Simulation summary

alpha-PbF2 (Pnma), (001) surface, 11.5 Å film; MACE-MPA-0 (machine-learned potential); specific surface energy 0.19 J m⁻²
(10-10) Y2CO surface (R-3m, rhombohedral), 5.0 Å thick; PBE (remark: doubtful: it includes the strain energy of another functional's geometry); specific surface energy 2.01 J m⁻²